Q: What does LDA+U give for tetragonal Ca₂TiSnO₆ (I4/m, tetragonal) (remark: doubtful: it includes the strain energy of another functional's geometry)?
A: The formation energy referenced to the I4/mcm phases of CaTiO₃ and CaSnO₃ is 3.464 meV/atom.